DFT results

When fluorite-type silicon(IV) oxide is calculated with MACE-MPA-0 (machine-learned potential), the E − E(P1) is 1119 meV per atom.